Mn6CoZnC2 [Fm-3m]
functional: r2SCAN meta-GGA
energy of formation: 0.0 eV per atom